CoNi2B2 (Pnnm) | r2SCAN meta-GGA | energy of formation: -0.27 eV/atom